DFT results

Calculations on TiBr4 adsorbed on amorphous Si₃N₄ film surface with NH₂ and NH site densities of 4.3 and 4.3 nm⁻², respectively (1.16 nm² periodic slab model) with r²SCAN+rVV10 (remark: includes a surface proton's move; one patch of a glass that a learned potential made; the slab has a lower form) yield a shortest distance from the molecule's Ti to the surface's N of 1.83 Å, an elongation of the molecule's most stretched Ti-Br bond on adsorption of 11 % and a net Bader charge of the adsorbed molecule of -0.46 e.